DFT results

formula, system, method, remark, ΔE_f [eV]
NaCl-type YSe, "H_i⁰ defect, 32-atom host supercell, Y-rich regime", LDA, doubtful: it includes the strain energy of another functional's geometry, -0.27